Calculated properties

Q: What does rVV10 give for rhombohedral ZrBrCl (space group R3m)?
A: The electron effective mass is 0.69 m_e.

Q: What does r2SCAN+D3(BJ) give for a 2D slab of rhombohedral SrCdAsI (space group R-3m) (1 layer)?
A: The electron effective mass is 0.11 m_e.